Calculated properties

| formula | symmetry | functional | lattice constant a [Å] | lattice constant b [Å] | lattice constant c [Å] |
|---|---|---|---|---|---|
| Pt2Pd2GeSi3 | Pm | DFT-PBEsol | 5.601 | 3.573 | 6.015 |